Simulation summary

tantalum mononitride (P-62m), Si(Ta), lowest-energy inequivalent site; r2SCAN meta-GGA; q_Bader(Si): 1.92 e; local magnetic moment on Si: 0 μB; relaxation volume: -3.0 Å3; closest Si-N contact: 1.84 Å
HF-adsorbed rutile GeO2(110) (surface density 3.7 HF nm⁻², no preadsorbed species), cell area 1.07 nm²; RPBE//r²SCAN+rVV10 (remark: sensitive to the slab's thickness); change in vacuum level on surface modification, aligned to the potential in the slab interior: -0.16 eV
cubic indium(III) phosphide (F-43m), Cd(In)-C(P) associate, charge -1, spin 1/2, about C3v symmetry, nucleus: In with 4 P at 2.55 to 2.56 Å, 4.68 Å from the atom with the most spin, mean of 3 alike; PBEsol on HSE06 geometries; site spin magnetisation (Voronoi-cell integration): 0.000 electrons
(Hf, C)-codoped Al0.67Sc0.33N in the layered hexagonal structure (buckling fixed at zero, 4.17% cation and 4.17% anion substitution, respectively), fully relaxed, single Al30Sc16Hf2C2N46 SQS; DFT (PBEsol) (remark: not checked against measurements); E − Ewz: 41.4 meV per formula unit
α-cristobalite SiO2(101) surface with 4.9 single silanol groups per nm², band of the O-H stretch of hydrogen-bonded OH bonded to Hf and Si (one mode per cell) at the reacting site before the step O-HfCl3* + MeNH2 → O-HfCl2(NHMe)* + HCl (earlier: HfCl4 binds at O-H and loses Cl as HCl), simulation cell of 1.6 nm²; DFT (PBEsol) (remark: such values missed their lab check in r2SCAN+rVV10); harmonic wavenumber: 3267 cm-1
clean β-Ga2O3(010) surface, C atom (bonded to H and 2 C; one of 4 alike) of intact adsorbed HfCp(NMe2)3, coverage = 0.73/nm2; HSE06 ΔSCF on r²SCAN+rVV10 geometries (remark: its lab check passed, but had no case like this; the surface is metastable, as it has a lower form; partly dissociated, with a bond stretched by over 18%; a bond of the surface opens); C 1s core-level binding energy (CLBE, from the surface's pre-adsorption vacuum level, aligned to one measured peak): 289.34 eV
scission of the Si-N bond of SiF3-N(SiH3)2 (a Si3N4 model cluster) by OH⁻ in aqueous solution, with 2 extra explicit water molecules and 1 M etchant, via an associative route; r²SCAN-D4/SMD//B3LYP-D4 (remark: this method missed its lab check; the change with temperature is unreliable; ωB97M-V's Si-N barriers are far below those from measured etch rates); log10 of the Eyring rate constant per bond (s⁻¹) at 80 °C and 1 M etchant: 2.7
isolated Cd atom on a suspended pristine 1T-HfS2 monolayer; RPBE on r²SCAN+rVV10 geometries (remark: the same calculation in r2SCAN+rVV10 missed its lab check; may not be converged); energy at the penetration transition state, referenced to the free atom: 5.19 eV
reaction Al(CH3)3* → Al(CH3)2* + CH3* on Rh(111) precovered with 1.3 hfac per nm², 1.57 nm² cell, hfac: hexafluoroacetylacetonate; harmonic transition-state theory on rev-vdW-DF2 (remark: this method missed its lab check on clean surfaces' barriers; may be too fast, as any rise to the separated fragments isn't counted); log10 of the reactive sticking coefficient at 300 °C, neglecting site blocking by the layer: 0.0
m-hafnium dioxide, Sr(Hf)-F(O) associate, charge 0, spin 1/2, on the O site with 3 Hf at a mean 2.08 Å, about C1 symmetry, nucleus: Hf with 7 O at 2.02 to 2.43 Å, 2.03 Å from the atom with the most spin; PBEsol on HSE06 geometries (remark: this charge is never the stable one); site spin magnetisation (Voronoi-cell integration): -0.010 electrons
titanium monosilicide (Pnma), Y solute, Δμi ≤ 0 and vacancy E_f ≥ 0 as the only bounds on the rich limits, no limits from other compounds; optB86b-vdW on r²SCAN geometries (remark: the same calculation in r2SCAN missed its lab check); equilibrium activation energy Q for diffusion via Ti vacancies in the Ti-rich limit, measured from its lowest-energy site: 6.42 eV; activation energy for Ti-vacancy-mediated diffusion at equilibrium under Si-rich conditions, referenced to the most stable site: 4.87 eV
a bilayer of HfSSe (S-Hf-Se from the bottom) on GaSe in AbbA CbA stacking, sites lettered from the bottom, anions in capitals, strained to a common lattice; HSE06 on r²SCAN+rVV10 geometries (remark: not checked against measurements); energy of the top of the valence band measured from the vacuum level on the upper side, at 0.17 of the distance from Γ to K: -6.298 eV; layer 1 contribution to the VBM (layers counted from the bottom): 88 %; layer 2 contribution to the VBM (layers counted from the bottom): 12 %; conduction band minimum at M relative to the top vacuum level: -4.834 eV; projected weight of the lowest-energy conduction band state on layer 1 from the bottom: 1 %; projected weight of the lowest-energy conduction band state on layer 2 from the bottom: 99 %